- the second intermediate in the aqueous cleavage of the Si-P bond of Si(OH)3-PH2 (a cluster model of phosphorus-doped silicon) by water, 3 further explicit waters, in pure water, associative path; at this point: with the bond broken and a new group on the center: ωB97M-V/SMD//B3LYP-D4 net atomic charge of the silicon centre from intrinsic atomic orbitals 1.95 e, IAO partial charge of the leaving phosphorus atom -0.64 e
- fluorinated wurtzite ZnO(0001), with 5.6 bridging F per nm², recoil ejection of O from the surface, kick along the outward normal to the O atom, which has 4 O-Zn bonds to the surface and lies 1.69 Å below the highest atom, 1.08 nm² cell at 0 K: RPBE on r²SCAN geometries (remark: not checked against measurements) neutral O removal energy at frozen geometry 6.04 eV